crystal; system; method; remark; Br-Hf ICOHP (avg.), added Br attached to 1 Hf [eV]; ICOBI_avg (Br–Hf) for added Br with 1 Br–Hf bonds
aminated monoclinic HfO2(001), with 3.8 bridging NH2 and 3.8 bridging OH per nm², after replacing 1.9 NH2 per nm² by Br; 1.05 nm² cell; r²SCAN+rVV10; "a rebuilt layer, which a real surface needn't reach; from a provisional projection; the starting surface has a lower form"; -3.92; 0.70